post-reaction complex of the gas-phase protolysis InF₃ + HI → InF₂I + HF, singlet | PBE0-D3(BJ)//ωB97X-D3(BJ) (remark: not checked against measurements) | enthalpy relative to the separated reactants at 298 K: -156.2 kJ mol⁻¹
gas-phase reaction AlH2(SiH3) → AlH + SiH4 | r2SCAN-D4//PBE0-D3(BJ) (remark: not checked against measurements) | molar enthalpy of reaction, Δ_rH_m, at 298 K: 134.5 kJ mol⁻¹
low-density a-InGaZnO₄ model with ρ = 5.24 g·cm⁻³, O atom (bonded to 1 Ga and 2 Zn; to 1 In, 1 Ga and 2 Zn without the defect; 2.41 Å from the defect) at interstitial H (charge -1; as a hydroxyl; nearest metals Ga at 2.4 Å, Zn at 2.5 Å, Ga at 3.1 Å, Ga at 3.6 Å and Zn at 3.6 Å) | LAK on r2SCAN geometries (remark: such values missed their lab check; a learned potential made the glass; it may ionize in a larger cell; metals trap two of the electrons, and in HSE06 such forms are almost never as stable as charge +1; includes a lasting rearrangement of the glass; the sign means little, as η is near 1) | ¹⁷O quadrupolar coupling constant C_Q: -4.58 MHz
HfZrO₄ [Pc, monoclinic], Cuᵢ diffusion, an ordered alloy, path: the lowest for long-range travel along one line, charge +2 | HSE06 (remark: not checked against measurements) | Em: 2.06 eV
amorphous HfO₂ with 6.7 OH groups/nm², O atom (bonded to Mo) of intact adsorbed MoOCl4, coverage 0.84 per nm² | PBEsol ΔSCF on r2SCAN+rVV10 geometries (remark: not checked against measurements; one small patch, and a learned potential made the glass; at best metastable, as a reacted form is lower; a bond of the surface opens; less sure, as electrons probably drifted into a level that the hole pulls down) | O 1s CLS vs. Mo-bonded O in gas-phase MoOCl₄: -2.90 eV
gas-phase dissociation HtBu-amd → (CH3)2CNC(CH3)NHC(CH3)3 + CH3, parent molecule: N,N'-di-tert-butylacetamidine | PBE0-D3(BJ)//ωB97X-D3(BJ) (remark: not checked against measurements) | ΔE_diss(0 K): 2.92 eV
Co [Fm-3m, cubic], substrate-free layer, 0.69 nm thick, parallel to the (100) plane, 4 atomic layers | RPBE on rescaled PBEsol geometries (remark: this method missed its lab check on elements' work functions) | work function: 4.31 eV
Ru(0001) surface covered by a quarter monolayer of oxygen on hcp sites in a (2×2) pattern, MoO2Cl2 adsorbed, 1.01 nm² cell, gas at 10 Pa | transition-state theory on optB88-vdW//r2SCAN+rVV10 (remark: not checked against measurements) | log₁₀ of the equilibrium fractional surface coverage of the undissociated molecule at 250 °C, reactions excluded: 0.0